Simulation summary

With r2SCAN meta-GGA, we obtain for AuNi2Sb2Sn2 [R-3m] an ε2^inter(3 eV) of 17 and an ε2^inter(5 eV) of 5.8.
With r2SCAN+U+rVV10, we obtain for CsFe2PuCl8 [C2] a magnetic moment of 0.25 Bohr magnetons per atom.
Calculations on As3Fe2Mn3Rh [Amm2] with r2SCAN meta-GGA yield a μ_Fe of 1.93 μB.
Calculations on KO6TaTe [P-31c] with r2SCAN meta-GGA yield an E_form of -2.06 eV atom⁻¹.
With r2SCAN meta-GGA, we obtain for B2InRu5Zr2 [P4/mbm] a 450 nm reflectance of 50 %, a 550 nm reflectance of 48 %, a 633 nm reflectance of 50 % and a 650 nm reflectance of 49 %.
With r2SCAN meta-GGA, we obtain for H5Na2Ni [P4/mmm] a CIELAB lightness L* of 65, an a* (CIELAB colour) of 1, a CIELAB b* (+ yellow, − blue) of 2 and a chroma C* of 2.
Calculations on F4FeMg [C2/c] with r2SCAN+U yield an electric field gradient Vzz at Mg of -0.93 ×10²¹ V/m², a η of the EFG at Mg of 0.21, a magnitude of the Mg quadrupole coupling constant of 4.48 MHz, a Mg NQR frequency ν_NQR (highest line) of 1.33 MHz, an electric field gradient Vzz at Fe of 17.5 ×10²¹ V/m² and a η of the EFG at Fe of 0.23.
With r2SCAN meta-GGA, we obtain for BaGa4Pd6 [P-6m2] an energy width ΔE of the hyperbolic window of 0.00 eV and a ⟨ε2^inter⟩ (800–2500 nm) of 41.
Calculations on C14H10O2N2Br2 [P-1] with r2SCAN + SOC yield a SOC-induced valence-band spin splitting of 0.00 meV, a valence-band spin-splitting coefficient α of 0.00 eV Å, a conduction band spin-splitting energy of 0.00 meV and a conduction band spin splitting parameter αc of 0.00 eV Å.
With r2SCAN+rVV10, we obtain for C17H14N4S [P21] a volume of 9.9 A^3/atom.
Calculations on IrPd2Zn8 [Immm] with r2SCAN meta-GGA (remark: metallic, and in good metals electrons carry most of the heat) yield a B/G of 3.54, a longitudinal sound velocity of 4.35 km s⁻¹, a vt of 1.97 km s⁻¹, a vm of 2.22 km s⁻¹, a θD of 272 K and a minimum lattice contribution to the thermal conductivity of 0.78 W/m·K.
Calculations on KTmS2 [R-3m] with r2SCAN shifted to the HSE06 gap yield an ordinary index no at 589 nm (E ⊥ c) of 2.26 and a refractive index n in the crystallographic c direction at λ = 589 nm of 2.14.
With r2SCAN shifted to the HSE06 gap, we obtain for B3F12Nd [P63/m] a long-wavelength refractive index of 1.38, a clamped-ion dielectric permittivity ε(∞) of 1.90, a 589 nm refractive index of 1.38, a long-wavelength birefringence of 0.001, a 589 nm birefringence of 0.001 and an Abbe value of 130.
With r2SCAN meta-GGA, we obtain for ZnMnSe2 [R3m] an E_hull of 14 meV atom⁻¹, a cohesive energy (E_coh) of 3.32 eV atom⁻¹ and a mass density of 4.84 g/cm3. In experiments on Zn0.5Mn0.5Se (alloy, wurtzite, P63mc), the density is 4.7869 g/cm³ (X-ray density, X-ray diffraction).
With r2SCAN meta-GGA, we obtain for Fe2Rh3Pt2 [Cmmm] an electric field gradient Vzz at Fe of 1.28 ×10²¹ V/m² and a η of the EFG at Fe of 0.15.
With r2SCAN meta-GGA, we obtain for V2RuGe [P21/m] an average net Bader charge per V atom of 0.73 e, an average net Bader charge per Ru atom of -1.00 e and an average net Bader charge per Ge atom of -0.46 e.
With r2SCAN meta-GGA, we obtain for NbFe4Rh [F-43m] a volume of 13.1 A^3/atom.
With r2SCAN meta-GGA, we obtain for FeLaMnSi2 [I-4m2] an E_form of -0.55 eV atom⁻¹.
Calculations on Pb2As2O7 [C2/m] with HSE06 hybrid DFT yield a theoretical energy gap of 3.58 eV.
Calculations on Ba2CdS5U [Cmc21] with r2SCAN+rVV10 yield a magnetic moment of 0.22 Bohr magnetons per atom.
With r2SCAN meta-GGA, we obtain for As2P2Zr7 [Imm2] a 450 nm reflectance of 44 %, a 550 nm reflectance of 45 %, a 633 nm reflectance of 50 % and a 650 nm reflectance of 52 %.
Calculations on AgPd2Sr2 [Immm] with r2SCAN meta-GGA yield a ρλ along the worst axis of 26.1 ×10⁻¹⁶ Ω m².
Calculations on Ag5Ga2Sn [Immm] with r2SCAN meta-GGA yield an unscreened free-carrier plasma energy ħω_p of 6.91 eV, a lowest of the three principal unscreened plasma energies of 6.32 eV, a position of the lowest plasmon resonance of 10.14 eV, a −ε′/ε″ (633 nm) of 1.4, a solar energy absorption of an opaque layer of 20 % and a T_vis of a 10 nm film of 21 %.
With r2SCAN meta-GGA, we obtain for RhPd9Pt2 [P4/mmm] (remark: metallic, and in good metals electrons carry most of the heat) a B/G of 3.04, a longitudinal sound velocity of 4.61 km s⁻¹, a vt of 2.21 km s⁻¹, a vm of 2.48 km s⁻¹, a θD of 300 K and a minimum lattice contribution to the thermal conductivity of 0.83 W/m·K.
With r2SCAN meta-GGA, we obtain for Hf2Mn3Ge4 [Fmmm] a Hf-site μ_spin magnitude (incl. SOC) of 0.24 μB and a total spin magnetic moment with spin-orbit coupling of 5.94 μB per formula unit.
Calculations on Li2GeSiSe4 [Pmn21] with r2SCAN meta-GGA yield a m*h,a of 0.14 m0, an effective mass of holes in the b direction of 1.4 m0 and a hole eff. mass (c direction) of 6.4 m0.
With r2SCAN meta-GGA, we obtain for BaBiF7Zn [P21/c] a Zn 3d electron count per atom (filled states) of 10, a Zn 3d-band center vs. VBM (occupied states) of -3.05 eV, a F 2p electron count per atom (filled states) of 5.7 and a F 2p-band center vs. VBM (occupied states) of -2.45 eV.
With r2SCAN+rVV10, we obtain for Ir3La8PTe4 [R-3m] a density of states at the Fermi level of 0.63 per eV per atom.
Calculations on Cu5In2S7 [C2] with r2SCAN meta-GGA yield a density of states at the Fermi level of 0.58 per eV per atom.
Calculations on cesium yttrium pyrophosphate [P21/c] with r2SCAN meta-GGA yield an average net Bader charge per Cs atom of 0.91 e, an average net Bader charge per Y atom of 2.37 e, an average net Bader charge per P atom of 3.88 e and an average net Bader charge per O atom of -1.58 e.
Calculations on K7NbP4 [Pmn21] with r2SCAN+rVV10 yield a K 3p electron count per atom (filled states) of 6.0, a K 3p-band center vs. VBM (occupied states) of -14.50 eV, a Nb 4d electron count per atom (filled states) of 4.1, a P 3p electron count per atom (filled states) of 4.4 and a P 3p-band center vs. VBM (occupied states) of -1.07 eV.
With r2SCAN meta-GGA, we obtain for Hf2InSb3 [P-4m2] a C11 of 159 GPa, a C12 of 73.3 GPa, a C13 of 52.4 GPa, a C33 of 181 GPa, a C44 of 36.2 GPa and a C66 of 94.2 GPa.